Simulation summary

LaAc(AsO4)2 (space group I-4m2) / r²SCAN shifted to the HSE06 gap / n(0) 1.78 / ion-clamped dielectric constant 3.16 / refractive index at a wavelength of 589 nm 1.80 / birefringence Δn at long wavelengths 0.068 / birefringence at a wavelength of 589 nm 0.070 / Abbe number (νd) 54
MnInO3 (space group P21/m) / r²SCAN+U shifted to the HSE06 gap / n(0) 2.17 / ion-clamped dielectric constant 4.72 / refractive index at a wavelength of 589 nm 2.27 / birefringence Δn at long wavelengths 0.336 / birefringence at a wavelength of 589 nm 0.419 / Abbe number (νd) 14
PbCrPuO6 (space group P-31c) / r²SCAN shifted to the HSE06 gap / n(0) 2.69 / ion-clamped dielectric constant 7.23 / refractive index at a wavelength of 589 nm 2.86 / birefringence Δn at long wavelengths 0.380 / birefringence at a wavelength of 589 nm 0.571 / direct optical absorption onset E_onset at 1 μm⁻¹ 1.79 eV
Zn3GeTe2F6 (space group C2) / r²SCAN shifted to the HSE06 gap / n(0) 2.10 / ion-clamped dielectric constant 4.42 / refractive index at a wavelength of 589 nm 2.21 / birefringence Δn at long wavelengths 0.219 / birefringence at a wavelength of 589 nm 0.288 / Abbe number (νd) 13
LaAuTeS (space group Pbcm) / r²SCAN+rVV10 shifted to the HSE06 gap / n(0) 3.36 / ion-clamped dielectric constant 11.3 / refractive index at a wavelength of 589 nm 4.12 / birefringence Δn at long wavelengths 0.275 / birefringence at a wavelength of 589 nm 0.618 / direct optical absorption onset E_onset at 1 μm⁻¹ 1.68 eV
Ag6Se2S (space group P42/mnm) / r²SCAN shifted to the HSE06 gap / n(0) 3.08 / ion-clamped dielectric constant 9.49 / refractive index at a wavelength of 589 nm 3.56 / birefringence Δn at long wavelengths 0.762 / birefringence at a wavelength of 589 nm 0.263 / direct optical absorption onset E_onset at 1 μm⁻¹ 1.31 eV
C14H18N12O8Zn (space group P-1) / r²SCAN+rVV10 shifted to the HSE06 gap / n(0) 1.71 / ion-clamped dielectric constant 2.91 / refractive index at a wavelength of 589 nm 1.74 / birefringence Δn at long wavelengths 0.376 / birefringence at a wavelength of 589 nm 0.423 / Abbe number (νd) 26
Cs2BaTa2O7 (space group I4/mmm) / r²SCAN shifted to the HSE06 gap / n(0) 2.00 / ion-clamped dielectric constant 4.00 / refractive index at a wavelength of 589 nm 2.04 / birefringence Δn at long wavelengths 0.036 / birefringence at a wavelength of 589 nm 0.035 / Abbe number (νd) 32
Rb7H5Se (space group Cmcm) / r²SCAN+rVV10 shifted to the HSE06 gap / n(0) 1.71 / ion-clamped dielectric constant 2.93 / refractive index at a wavelength of 589 nm 1.78 / birefringence Δn at long wavelengths 0.025 / birefringence at a wavelength of 589 nm 0.036 / Abbe number (νd) 13
MgS2O6·6H2O (space group P-1) / r²SCAN+rVV10 shifted to the HSE06 gap / n(0) 1.49 / ion-clamped dielectric constant 2.23 / refractive index at a wavelength of 589 nm 1.50 / birefringence Δn at long wavelengths 0.026 / birefringence at a wavelength of 589 nm 0.024 / Abbe number (νd) 64
C14H8N2 (space group P2_1/c) / r²SCAN+rVV10 shifted to the HSE06 gap / n(0) 2.09 / ion-clamped dielectric constant 4.38 / refractive index at a wavelength of 589 nm 2.30 / birefringence Δn at long wavelengths 0.806 / birefringence at a wavelength of 589 nm 1.090 / Abbe number (νd) 5.4
K3Sm(BO3)2 (space group Pnma) / r²SCAN shifted to the HSE06 gap / n(0) 1.64 / ion-clamped dielectric constant 2.69 / refractive index at a wavelength of 589 nm 1.66 / birefringence Δn at long wavelengths 0.023 / birefringence at a wavelength of 589 nm 0.023 / Abbe number (νd) 56
Rb3UPu3S8 (space group R-3m) / r²SCAN+rVV10 shifted to the HSE06 gap / n(0) 2.21 / ion-clamped dielectric constant 4.86 / refractive index at a wavelength of 589 nm 2.44 / birefringence Δn at long wavelengths 0.327 / birefringence at a wavelength of 589 nm 0.586 / direct optical absorption onset E_onset at 1 μm⁻¹ 2.28 eV
Y7CoI12 (space group R-3) / r²SCAN+rVV10 shifted to the HSE06 gap / n(0) 2.69 / ion-clamped dielectric constant 7.21 / refractive index at a wavelength of 589 nm 2.16 / birefringence Δn at long wavelengths 0.224 / birefringence at a wavelength of 589 nm 0.445 / direct optical absorption onset E_onset at 1 μm⁻¹ 0.74 eV
LiYMo3O8 (space group P3m1) / r²SCAN+U shifted to the HSE06 gap / n(0) 2.24 / ion-clamped dielectric constant 5.01 / refractive index at a wavelength of 589 nm 2.41 / birefringence Δn at long wavelengths 0.229 / birefringence at a wavelength of 589 nm 0.251 / direct optical absorption onset E_onset at 1 μm⁻¹ 2.06 eV
triclinic Rb2Cr2O7 (space group P-1) / r²SCAN shifted to the HSE06 gap / n(0) 1.86 / ion-clamped dielectric constant 3.47 / refractive index at a wavelength of 589 nm 1.92 / birefringence Δn at long wavelengths 0.074 / birefringence at a wavelength of 589 nm 0.081 / Abbe number (νd) 19 [expt.: Rb2Cr2O7 (phase not stated): refractive index = 1.74 (at 589 nm, middle principal value)]